Computed values

With a mean-field microkinetic model on optB88-vdW//rev-vdW-DF2 (worse than guessing on published processes), we obtain for thermal ALD of Ru on Ru(0001) from Ru(cymene)(chd), then chd (doses: 10 Pa for 2 s then 100 Pa for 10 s, with 5 s purges, chd: 1,3-cyclohexadiene, cymene: p-cymene) (remark: this model missed its lab check; the model has no sink for the precursor's carbon, so any that stays limits growth; no growth of Ru, with solid C favoured; that may be false, as this functional puts deposition too far uphill) a net Ru GPC at 200 °C of 0.00 atoms/nm², a net Ru GPC at 300 °C of 0.00 atoms/nm² and a net Ru GPC at 400 °C of 0.00 atoms/nm². Calculations on an O2 molecule at an interstitial site in amorphous InGaZnO with an In:Ga:Zn ratio of 1:4:1 (adjacent to a void, where the charge 0 state is a triplet O2 molecule with one O bound to In (2.62 Å) and one bound to no metal) with HISS (remark: a learned potential made the glass; not checked against measurements, and a related check on crystals missed; one site in one model) yield a trap depth Ec − Et (-1/-2) of 1.19 eV. Calculations on Si(Al) in α-aluminium oxide (charge state -1, free-carrier scattering neglected, directionally averaged) with r2SCAN + T-matrix and Boltzmann transport (remark: this method missed its lab check on dopants that give free carriers; the defect's scattering is probably a little low) yield a lattice thermal conductivity (LTC) with 1 × 10^17 defects/cm^3 at T = 300 K of 39.5 W/mK, a lattice thermal conductivity (LTC) with 1 × 10^18 defects/cm^3 at T = 300 K of 39.3 W/mK, a κph (T = 300 K, n_def = 1 × 10¹⁹ cm⁻³) of 37.6 W/mK, a κL at 300 K with 1 × 10²⁰ defects/cm³ of 28.4 W/mK and a kL (300 K, defect conc. 1e21 cm⁻³) of 13.8 W/mK. With r2SCAN+rVV10, we obtain for a surface Ru atom (bonded to H, 6 Al and 4 Ru; level with the adsorbate-free surface's top heavy atom; one of 2 alike) beside reacted SiH3 (split into SiH (on Ru) and 2 × H (on Ru)) on bare RuAl(110) (coverage 1.00 per nm²) (remark: other products may be lower) a Ru–H bond length of 1.86 Å, a shortest Ru–Al bond length of 2.56 Å, a longest Ru–Al bond of 2.61 Å, a minimum Ru–Ru bond length of 2.95 Å and a Ru-Ru bond length (max) of 3.01 Å. Calculations on aqueous [Hf(C2H3O2)2(OH)2(H2O)2] (pentagonal bipyramidal, singlet, ligand bound by 3 carboxyl O; ligand, in any protonation state: acetate) with ωB97M-V/SMD//B3LYP-D4 with no outer waters yield a lowest hafnium–carboxyl oxygen Wiberg bond order of 0.35, a largest Wiberg bond index between Hf and a carboxyl O of the ligand of 0.46, a smallest Hf–O(hydroxide) Wiberg bond index (WBI) of 0.79, a largest Hf–O(hydroxo) Wiberg bond index of 0.88 and a Wiberg index of the hafnium–water bond of 0.35. Calculations on the band of the antisymmetric Mg-F stretch of F bonded to three Mg (mixed with the motion of the slab's own bonds; 15 modes per cell) on fluorinated MgO(111), with 13.1 bridging F per nm² (simulation cell of 0.9 nm²) with rev-vdW-DF2 (remark: such values missed their lab check in r2SCAN+rVV10) yield an intensity-weighted average harmonic wavenumber of 403 1/cm. With transition-state theory on r2SCAN+rVV10, we obtain for the reaction [C6H5N]H* + Hf(NMe2)4 → [C6H5N]Hf(NMe2)3* + HNMe2 (Hf(NMe2)4 = tetrakis(dimethylamido)hafnium) at a full inhibitor layer of aniline (bound by aniline → C6H6N* + H*; 4.5 per nm²), less one molecule per cell, on bare C54-TiSi2(001) (1.57 nm² cell, gas at 10 Pa) (remark: not checked against measurements; the slab has a lower form; with estimated vibrations) an activation energy for reaction out of the adsorbed state from the Arrhenius equation at 250 °C of 1.55 eV, a log10 of the pre-exponential factor for the reaction from the adsorbed state in s⁻¹ at 250 °C of 8.1, a lg(k/s⁻¹) for the reaction starting from the adsorbed state, 250 °C of -6.9 and a base-10 logarithm of the reverse rate coefficient in s⁻¹ at 250 °C of 12.0. With r2SCAN meta-GGA, we obtain for cleavage along a (10-10) plane doped with Sc at Al sites in hexagonal aluminium nitride (P63mc) (WZ structure, 1 Sc per 4 primitive 2D cells (1.62 per nm²), cell charge q = 0, cut where the layer spacing is 1.79 Å, Al and N outermost on each face, Sc on the cleaved face after relaxation) (remark: may depend on the slab's thickness; may be a surface state) an E_vac − E_HOMO for the surface with Sc of 4.91 eV. With HSE06//r2SCAN+rVV10, we obtain for the reaction OH(surface) + 1/2 Br2(g) → Br(surface) + 1/2 O2(g) + 1/2 H2(g) on Br-substituted GaN(0001) (1.0 OH replaced per nm², top Ga initially 75% OH-capped and 25% H2O-capped) (cell area 1.05 nm²) (remark: not checked against measurements; the polar slab has an unscreened field; the starting surface has a lower form) an integral reaction energy at this coverage, averaged from zero coverage of 1.38 eV. With r2SCAN+rVV10 with HSE06 band edges, we obtain for Be(Mo) in 2H-molybdenum(IV) sulfide (remark: such peaks were too low in GaN) a photoluminescence peak energy for radiative recombination of a valence-band hole with the defect in charge state -2 of 0.95 eV. With RPBE ΔSCF on r2SCAN+rVV10 geometries, we obtain for a surface Cu atom (bonded to H and 9 Cu, and to Si of the adsorbate; 0.1 Å above the adsorbate-free surface's top heavy atom) beside reacted SiH3Cl (split into ClH2Si (on Cu) and H (on Cu)) on uncovered (111) face of copper (surface coverage 1.14 nm⁻²) (remark: its lab check passed, but had no case like this; other products may be lower) a Cu 2p3/2 core-level binding energy (CLBE, Fermi-level reference, aligned to one measured peak) of 933.10 eV and an EB(Cu 2p3/2) − EB(substrate Cu 2p3/2) of 0.29 eV. With HSE06 hybrid DFT, we obtain for V(N) in β-trisilicon tetranitride (P63/m) (charge +2, spin 1/2, on the N site with 3 Si at a mean 1.73 Å, about Cs symmetry, nucleus: Si with 3 N at 1.68 Å, 3.49 Å from the atom with the most spin) (remark: this charge is never the stable one; the isotropic part lacks core polarization) a Fermi-contact hyperfine coupling a for silicon-29 of -86.8 MHz and an anisotropic HF interaction constant b for ²⁹Si (defined by A∥ = a + 2b) of -13.5 MHz. Calculations on the wet-etch step in which aqueous H2PO4⁻ breaks the Si-O bond of the SiO2 cluster model Si(OH)2F-OSiH3 (3 additional explicit water molecules, 1 M etchant, associative mechanism) with r2SCAN-D4/SMD//B3LYP-D4 (remark: this method missed its lab check) yield an overall free-energy barrier ΔG‡ (25 °C, largest climb from the reactants or any earlier minimum) of 44.0 kJ/mol and a log10(k_Eyring/s⁻¹) per bond at 25 °C with 1 mol/L etchant of 5.1. With HSE06 on r2SCAN geometries, we obtain for an In atom (bonded to 6 O; 3.18 Å from the defect) at interstitial H (charge -1; as a hydroxyl; nearest metals Ga at 2.5 Å, In at 2.6 Å, In at 2.8 Å, In at 2.9 Å and In at 3.0 Å) in amorphous In-Ga mixed oxide with a molar In-to-Ga ratio of 1:1 (remark: such values missed their lab check, which had only other elements; a learned potential made the glass; metals trap two of the electrons, and in HSE06 such forms are almost never as stable as charge +1; includes a lasting rearrangement of the glass; the sign means little, as η is near 1) a C_Q (e²qQ/h) of ¹¹⁵In of 217 MHz. Calculations on the gas-phase dissociative ionization e⁻ + HfCp(OH)3 → HfCp(OH)2⁺ + OH + 2 e⁻ with ωB97M-V//ωB97X-D3(BJ) (remark: not checked against measurements) yield a thermochemical threshold Eth(0 K) of 11.19 eV. With RPBE on r2SCAN geometries, we obtain for Zn substituted at the Ta position in non-crystalline Ta2N (avg. over sites) (remark: not checked against measurements; a learned potential made the glass; some hops end in hardly any well; only 1 site gave a value; sites were chosen for an easy hop of the host's atom) an Em (hop into adjacent Ta vacancy) of 0.38 eV and a vacancy-mechanism activation energy referenced to Ta self-diffusion, ΔEm − Eb with Eb positive for attraction of -0.73 eV. Calculations on gallium replacing iridium at the pure edge (1/2)⟨110⟩ dislocation in cubic iridium (Fm-3m) (b = 1/2⟨110⟩, line direction ⟨112⟩, slip plane (111), defect spacing of 9.4 Å along the line) with RPBE on PBEsol geometries (remark: the same calculation in r2SCAN missed its lab check in other metals) yield an Eb to the dislocation, positive if attractive of 0.65 eV. With PBE0-D3(BJ), we obtain for the gas-phase reaction Sc(OEt)3 → Sc(OEt)2 + OEt (remark: not checked against measurements) a BDE at 298 K of 448.0 kJ/mol and a ΔS(298 K, 1 bar) for the reaction of 160 J/(mol K). Calculations on the gas-phase reaction CH3C(CH3)O → CH3C(CH2)O + H with a collision-limit estimate on r2SCAN-D4//PBE0-D3(BJ) with Lindemann falloff (remark: not checked against measurements) yield a log10(k_max / s⁻¹) at 300 °C in 100 Pa N2, with k_max an upper bound on the rate constant of -17.8. Calculations on the reaction Rh(acac)* → Rh* + acac* on Rh(111) (acac: acetylacetonate) with rev-vdW-DF2 (remark: the saddle has no imaginary mode on a rigid slab) yield a Rh-O bond length in the transition state (breaking bond) of 2.63 Å, a Q_ads^TS (Bader, net) of -0.50 e and a ZPE correction to the forward barrier of -0.04 eV. With r2SCAN meta-GGA, we obtain for an O vacancy (charge +1; the missing O was bonded to 2 Ga and 1 Zn; nearest metals Ga at 1.6 Å, Zn at 1.9 Å, Ga at 2.5 Å, Ga at 3.0 Å and In at 3.5 Å) in amorphous oxide with a metal composition of In:Ga:Zn = 1:3:2 (remark: not checked against measurements; a learned potential made the glass; it may ionize in a larger cell; this form is never the stable one in HSE06) a standard deviation of the full EPR spectrum due to In, Ga and H hyperfine splittings of 111.8 mT, a root-mean-square width of the entire electron spin resonance spectrum arising from indium, gallium and hydrogen hyperfine interactions (neglecting the nucleus that broadens it most) of 41.3 mT and a normalized participation ratio of the spin density (~170-atom cell) of 0.035. Calculations on Pca2₁ ZrO2 with Lu on 3.12% and Nb on 3.12% of the cation sites (0 GPa, Zr30LuNbO64 quasirandom supercell, single configuration, single domain, 1-axis on the long axis, 3-axis on the polarization vector as defined from cubic fluorite) with HSE06 hybrid DFT (remark: not checked against measurements) yield an elastic stiffness C44 of 88 GPa, an elastic stiffness C55 of 80 GPa and an elastic stiffness C66 of 120 GPa. With RPBE//r2SCAN+rVV10, we obtain for gaseous InF(CH3)2 (remark: only r2SCAN+rVV10 has a lab check's verdict) an E_dim per dimer (negative = bound) of -1.38 eV. With r2SCAN meta-GGA, we obtain for interstitial B in 4H-SiC (P63mc) (net spin 0 μB at charge +3 and 1 μB at charge +2, in a metastable form at charge +3) a mass-weighted displacement ΔQ between charge states +3 and +2 of 0.84 amu^½ Å and a largest shift in atomic position between the relaxed +3 and +2 charge states of 0.15 Å. With r2SCAN with semicore states, we obtain for a Zn atom (bonded to 4 O at 1.92 to 2.39 Å) in amorphous InGaZnO4 cooled from the melt at 3 K/ps (defect-free, melt-quenched sample 1) (remark: such values missed their lab check; a learned potential made the glass) a nuclear quadrupole coupling constant C_Q of ⁶⁷Zn of 38.6 MHz. With CCSD(T)//ωB97X-D3(BJ), we obtain for the gas-phase conversion of Al(CH3)2Cl to Al(SiCl3)(CH3)Cl via silylation by SiHCl3 with release of CH4 (remark: not checked against measurements) an enthalpy barrier at 298 K with respect to the free reactants on the singlet potential energy surface of 146.3 kJ/mol. Calculations on the dissociation of adsorbed W(CO)4 into adsorbed W(CO)3 and CO on the Si-terminated (112) surface of tetragonal WSi2 with rev-vdW-DF2 (remark: this method puts whole depositions too far uphill) yield a reaction energy with each species adsorbed separately of -0.21 eV. With RPBE at r2SCAN's lattice, we obtain for the Au(Si)–O(i) center in c-elemental silicon (charge +1, Cs symmetry, local vibrational mode: the 2nd highest of 2, mostly of atoms other than the defect's O) a harmonic frequency calculated in the 64-atom host supercell with one k-point of 575 1/cm. Calculations on e + RuHF → F + RuH+ + 2e (dissociative ionization, gas phase) with r2SCAN-D4//ωB97X-D3(BJ) (remark: not checked against measurements; a ground state's spin is unsure) yield a thermochemical threshold Eth(0 K) of 12.86 eV. Calculations on an isolated system of one neutral xenon atom and one neutral tantalum atom (for the lowest-energy unrestricted determinant found) with scalar-relativistic LDA (remark: unlike r2SCAN's) yield a number of excess majority-spin electrons at a distance of 0.5 Å of 3, a number of excess majority-spin electrons at a distance of 1.8 Å of 3, a number of excess majority-spin electrons at a distance of 2 Å of 3, a number of excess majority-spin electrons at a distance of 2.2 Å of 3, a number of excess majority-spin electrons at a distance of 2.4 Å of 3 and a number of excess majority-spin electrons at a distance of 2.6 Å of 3. Calculations on the ligand transfer F* + NbCl5 → Cl* + NbFCl4, which hands Cl to a top Zn atom (originally bonded to 4 F and 1 O) on fluorinated w-ZnO(10-10) (11.9 F/nm²) (cell area 1.34 nm²) with r2SCAN+rVV10 (remark: not checked against measurements; a ligand has nearly transferred in the adsorbed state; the surface is metastable, as it has a lower form) yield a binding energy of the reactant on the surface before reaction (negative if bound) of -1.73 eV. With ωB97M-V//ωB97X-D3(BJ), we obtain for the reaction BF2(OH2)(g) + e⁻ → BF(OH2)(g) + F⁻(g) (remark: not checked against measurements; a ligand is only loosely held, with no true bond) a thermochemical threshold Eth(0 K) of 1.56 eV.